With RPBE//r2SCAN+rVV10, we obtain for the reaction SiMe3* → SiMe2* + Me* (further dissociation; following SiMe3(NMe2) → SiMe3* + NMe2*; the grafted Si is bonded to three Co of the surface) on clean Co(0001) (0.84 nm² cell) (remark: not checked against measurements) an activation barrier of 0.56 eV and a reverse barrier of 0.22 eV.
Calculations on gaseous GeOF (name: fluorooxogermanium) with ωB97M-V//ωB97X-D3(BJ) (remark: not checked against measurements; spin-contaminated) yield a vertical ionization potential of 11.21 eV.
Calculations on bis(ethylcyclopentadienyl)ruthenium adsorbed on a full inhibitor layer of methanesulfonic acid (bound by MeSO3H + OH* → CH3SO3* + H2O; 3.4 per nm²) on amorphous SiO2 with 4.1 OH/nm² (1.45 nm² cell, gas at 10 Pa) with transition-state theory on optB88-vdW//r2SCAN+rVV10 (remark: not checked against measurements; one patch of a glass that a learned potential made; the slab has a lower form; with estimated vibrations) yield a log10 θeq of the intact molecule at 250 °C, neglecting reactions of -5.6.
With rev-vdW-DF2, we obtain for the reaction 3 MoO2Br2(g) → Mo(s) + 2 MoOBr3(g) + 2 O2(g) (remark: this method missed its lab check, putting depositions too far uphill) a ΔEel for the reaction of 10.22 eV, a Gibbs free energy of reaction at 200 °C and 1 bar partial pressure of each gas of 9.31 eV, a Gibbs free energy of reaction at 300 °C and 1 bar partial pressure of each gas of 9.13 eV and a Gibbs free energy of reaction at 400 °C and 1 bar partial pressure of each gas of 8.95 eV.
With RPBE, we obtain for the Σ13 (001) twist grain boundary in fcc Al (remark: the same calculation in r2SCAN missed its lab check) a grain boundary energy per unit area of 0.347 J/m^2.
Calculations on the initial uptake of tricarbonyl(2,3-dimethylbutadiene)ruthenium after the inhibitor trimethoxy(propyl)silane (100 Pa; a layer with a one-molecule gap in each cell wherever it stays) on bare Ru(0001) vs. methylated a-SiO2 as a SiOCH model (2.8 nm⁻² Si-CH3, 1.4 nm⁻² OH) (precursor at 10 Pa) with transition-state theory on rev-vdW-DF2//r2SCAN+rVV10 (no better than guessing on published processes) (remark: this method missed its lab check on sticking probabilities; first steps on ideal surfaces, not a film's selectivity; one patch of a glass that a learned potential made; the limits are for a further step that takes 1 s or no time; the slab may have a lower form; this approach missed its lab check on selectivity; uptake on Ru(0001) is rough; uptake on SiOCH may be too low) yield a lower limit of log10 r_uptake(Ru(0001)) − log10 r_uptake(SiOCH) at 250 °C of 12.6, a lower limit of log10 r_uptake(Ru(0001)) − log10 r_uptake(SiOCH) at 350 °C of 11.6, an upper bound on log10 of the uptake-rate ratio, Ru(0001) to SiOCH, at 250 °C of 15.0 and an upper bound on log10 of the uptake-rate ratio, Ru(0001) to SiOCH, at 350 °C of 14.0.
Calculations on a Si dangling bond (backed by two Si and one O) with added NH2 near the interface of HfO2 on Si(001) (0.5 Å into the Si from interface 1, the upper (001) face of Si against HfO2) with DFT (r2SCAN) (remark: one site in one model; the site was built around H, so may be tight; a lower structure may be missing; not checked against measurements) yield a passivation reaction energy (negative if exothermic) exchanging atoms with N2 molecules and H2 molecules (Fermi level at mid-gap of Si) of -2.57 eV and a ΔE_rxn for passivation (NH3 in, 1/2 H2 out, EF at Si midgap, neg. = exothermic) of -1.58 eV.
Calculations on Mo(CO)6 adsorbed on a full inhibitor layer of aniline (bound by aniline → C6H6N* + ½ H2; 2.0 per nm²), less one molecule per cell, on bare W(110) (1.48 nm² cell) with rev-vdW-DF2//r2SCAN+rVV10 (remark: not checked against measurements; the adsorbed molecule has taken so much charge that it has all but reacted) yield a molecular adsorption energy, E(surface + molecule) − E(surface) − E(molecule) of -4.87 eV.
With DFT (r2SCAN), we obtain for F at the (10-11)[1-210] symmetric tilt grain boundary in hcp Ru (substituting for Ru, 1.52 solute atoms per nm²) a minimum F–Ru separation of 2.15 Å, a Bader charge of the F solute of -0.71 e and an increase in normal expansion over the pure, solute-free grain boundary of 0.00 Å.
With r2SCAN+rVV10, we obtain for a Si dangling bond (backed by three Si) near the interface of HfSiO4 on Si(001) (0.5 Å into the Si from interface 2, the lower (001) face of Si against HfSiO4, total charge 0, reaction: Si• + H2 → Si-H + H) (remark: one path at one site in one model; the released atom ends up bonded, not free; an end point may not be fully relaxed; more than one step, with one saddle converged; the same calculation in HSE06 missed its lab check) an energy at the top of the minimum-energy path relative to the unreacted neutral dangling bond and isolated H2 of 1.00 eV.
With ωB97M-V//ωB97X-D3(BJ), we obtain for gaseous Co(CO)2(PH3) (name: dicarbonyl(phosphine)cobalt) (remark: not checked against measurements) an EA (adiabatic) of 0.74 eV.
With harmonic transition-state theory on rev-vdW-DF2, we obtain for the reaction MoF6* + H* → MoF5* + HF* on Si-terminated tetragonal MoSi2(112) precovered with 7.3 H per nm² (1.24 nm² cell) (remark: this method missed its lab check on clean surfaces' barriers; the surface itself rearranges; the layer rearranges into a higher form than its reference, and a lower one may exist; a ligand has nearly left the adsorbed molecule; a lower path, on which other bonds change too, may exist; may be too fast, as any rise to the separated fragments isn't counted) a common logarithm of the rate constant of the forward reaction in s⁻¹ per site, at 200 °C and unit coverages of -9.6, a common logarithm of the rate constant of the forward reaction in s⁻¹ per site, at 300 °C and unit coverages of -5.5 and a common logarithm of the rate constant of the forward reaction in s⁻¹ per site, at 400 °C and unit coverages of -2.6.
Calculations on atomic H adsorbed on Al/Ni-terminated NiAl(110) precovered with 6.4 CN per nm² (0.94 nm² cell) with rev-vdW-DF2 yield a d_min(H–Ni), adsorbate H to surface Ni of 1.66 Å.
Calculations on the gas-phase dissociative ionization e⁻ + ZnMeF → ZnF + CH3⁺ + 2 e⁻ with PBE0-D3(BJ)//ωB97X-D3(BJ) (remark: not checked against measurements) yield a minimum energy thermochemically required for the reaction at 0 K of 13.15 eV.
Calculations on an O atom (bonded to 2 In, 1 Ga and 1 Zn; 2.31 Å from the defect) at an O vacancy (charge +2; the missing O was bonded to 2 In, 1 Ga and 1 Zn; nearest metals Zn at 1.9 Å, Ga at 2.0 Å, In at 2.3 Å, In at 3.1 Å and In at 3.6 Å) in a-InGaZnO4 (low density, 5.24 g/cc) with LAK on r2SCAN geometries (remark: such values missed their lab check; a learned potential made the glass; includes a lasting rearrangement of the glass) yield a ¹⁷O quadrupolar coupling constant C_Q of -1.45 MHz.
Calculations on an ordered monolayer of the alkyne C14H26 (R-C≡CH → RCC* + ½ H2, R = dodecyl) on clean Cu(100) with r2SCAN+rVV10 on rev-vdW-DF2 geometries (remark: this kind of calculation missed its lab check) yield a SAM packing density with the lowest energy per adsorbate (3.94 vs 4.51 vs 5.26) of 3.94 molecules/nm².